Simulation summary

Q: What does binary-encounter-Bethe (BEB) theory on G0W0 levels//ωB97X-D3(BJ) give for gaseous NC4H8 (name: the neutral radical of the pyrrolidino ligand) (remark: not checked against measurements)?
A: The electron-impact ionisation rate coefficient for Maxwellian electrons at kT = 2 eV is 2.5e-16 m³/s, the electron-impact ionisation rate coefficient for Maxwellian electrons at kT = 3 eV is 2.2e-15 m³/s, the electron-impact ionisation rate coefficient for Maxwellian electrons at kT = 5 eV is 1.6e-14 m³/s and the electron-impact ionisation rate coefficient for Maxwellian electrons at kT = 10 eV is 8.5e-14 m³/s.